Q: What does DFT (r2SCAN) give for diffusion of interstitial argon in copper (space group Fm-3m) (at rest Ar takes a site of Cu and pushes that atom out, at the highest saddle for diffusion in three dimensions, Ar next to 7 Cu)?
A: The minimum Ar-Cu distance is 2.15 angstrom, the shortest distance from Ar to any Cu site of the undistorted host lattice is 1.47 angstrom and the Ar hop length is 1.08 angstrom.